First-principles data

r2SCAN, quasi-harmonic to first order gives Ni4AlSi3 (space group No. 146) a mean linear thermal expansion coefficient at room temperature from r2SCAN of 11.7 ppm/K, a mean linear CTE (300–1000 K, r2SCAN) of 12.8 ppm/K, a mode-averaged Grüneisen parameter at room temperature calculated with the r²SCAN functional of 2.07 and a r2SCAN thermal pressure coefficient at room temperature of 6.71 MPa/K.

r2SCAN, quasi-harmonic to first order predicts that Mg5Pd6Ag4Si16 (space group No. 216) has a mean linear thermal expansion coefficient at room temperature from r2SCAN of 13.82 ppm/K, a mean linear CTE (300–1000 K, r2SCAN) of 14.8 ppm/K, a mode-averaged Grüneisen parameter at room temperature calculated with the r²SCAN functional of 1.95 and a r2SCAN thermal pressure coefficient at room temperature of 4.46 MPa/K.

r2SCAN, quasi-harmonic to first order predicts that PtGeS (space group No. 29) has a mean linear thermal expansion coefficient at room temperature from r2SCAN of 7.3 ppm/K, a mean linear CTE (300–1000 K, r2SCAN) of 7.9 ppm/K, a mode-averaged Grüneisen parameter at room temperature calculated with the r²SCAN functional of 1.45 and a r2SCAN thermal pressure coefficient at room temperature of 3.15 MPa/K.

r2SCAN, quasi-harmonic to first order predicts that Pb3GeO8 (space group Immm) has a mean linear thermal expansion coefficient at room temperature from r2SCAN of 6.8 ppm/K, a mean linear CTE (300–1000 K, r2SCAN) of 8.3 ppm/K, a mode-averaged Grüneisen parameter at room temperature calculated with the r²SCAN functional of 1.12, a r2SCAN thermal pressure coefficient at room temperature of 2.87 MPa/K, an axial thermal expansivity along a at room temperature from r²SCAN of 3.5 ppm/K and a r2SCAN lattice thermal expansion coefficient (1/b)(db/dT) at room temperature of 7.7 ppm/K.

r2SCAN+rVV10, quasi-harmonic to first order predicts that Zn3BeS4 (space group No. 121) has a mean linear thermal expansion coefficient at room temperature from r2SCAN of 6.9 ppm/K, a mean linear CTE (300–1000 K, r2SCAN) of 8.1 ppm/K, a mode-averaged Grüneisen parameter at room temperature calculated with the r²SCAN functional of 0.87 and a r2SCAN thermal pressure coefficient at room temperature of 1.72 MPa/K.

r2SCAN+rVV10, quasi-harmonic to first order predicts that PbBi2Te4 (space group No. 166) has a mean linear thermal expansion coefficient at room temperature from r2SCAN of 15.1 ppm/K, a mode-averaged Grüneisen parameter at room temperature calculated with the r²SCAN functional of 1.16, a r2SCAN thermal pressure coefficient at room temperature of 1.36 MPa/K, an axial thermal expansivity along a at room temperature from r²SCAN of 13.6 ppm/K, a r2SCAN lattice thermal expansion coefficient (1/b)(db/dT) at room temperature of 13.6 ppm/K and an α_c (300 K, r²SCAN) of 18.1 ppm/K.

r2SCAN, quasi-harmonic to first order gives Fe3Ni2 (space group No. 166) a mean linear thermal expansion coefficient at room temperature from r2SCAN of 10.8 ppm/K, a mean linear CTE (300–1000 K, r2SCAN) of 11.5 ppm/K, a mode-averaged Grüneisen parameter at room temperature calculated with the r²SCAN functional of 1.71 and a r2SCAN thermal pressure coefficient at room temperature of 5.84 MPa/K.

r2SCAN, quasi-harmonic to first order gives Co3NiSi8 (space group Pm-3m) a mean linear thermal expansion coefficient at room temperature from r2SCAN of 8.1 ppm/K, a mean linear CTE (300–1000 K, r2SCAN) of 9.3 ppm/K, a mode-averaged Grüneisen parameter at room temperature calculated with the r²SCAN functional of 1.66 and a r2SCAN thermal pressure coefficient at room temperature of 4.59 MPa/K.

r2SCAN, quasi-harmonic to first order gives Pb3GeO5 (space group No. 4) a mean linear thermal expansion coefficient at room temperature from r2SCAN of 11.4 ppm/K, a mean linear CTE (300–1000 K, r2SCAN) of 12.0 ppm/K, a mode-averaged Grüneisen parameter at room temperature calculated with the r²SCAN functional of 0.51 and a r2SCAN thermal pressure coefficient at room temperature of 1.02 MPa/K.

r2SCAN, quasi-harmonic to first order gives ScCu2Al (space group No. 225) a mean linear thermal expansion coefficient at room temperature from r2SCAN of 14.0 ppm/K, a mean linear CTE (300–1000 K, r2SCAN) of 14.8 ppm/K, a mode-averaged Grüneisen parameter at room temperature calculated with the r²SCAN functional of 1.84 and a r2SCAN thermal pressure coefficient at room temperature of 4.87 MPa/K.

r2SCAN, quasi-harmonic to first order predicts that Fe3NiP4 (space group No. 6) has a mean linear thermal expansion coefficient at room temperature from r2SCAN of 9.8 ppm/K, a mean linear CTE (300–1000 K, r2SCAN) of 10.8 ppm/K, a mode-averaged Grüneisen parameter at room temperature calculated with the r²SCAN functional of 1.48 and a r2SCAN thermal pressure coefficient at room temperature of 4.57 MPa/K.

r2SCAN, quasi-harmonic to first order predicts that PbCr4S8 (space group F-43m) has a mean linear thermal expansion coefficient at room temperature from r2SCAN of 9.4 ppm/K, a mean linear CTE (300–1000 K, r2SCAN) of 10.2 ppm/K, a mode-averaged Grüneisen parameter at room temperature calculated with the r²SCAN functional of 0.91 and a r2SCAN thermal pressure coefficient at room temperature of 1.65 MPa/K.